r²SCAN gives umangite (Cu3Se2) (-1% biaxial strain in the (001) plane) a theoretical band gap of 0.00 eV.